Calculated properties

Nb2VTaS8, isolated sheet by DFT-PBEsol (remark: doubtful: it includes the strain energy of another functional's geometry) → mixing energy relative to isostructural TaNbS4 and VNbS4 sheets 0.620 meV per atom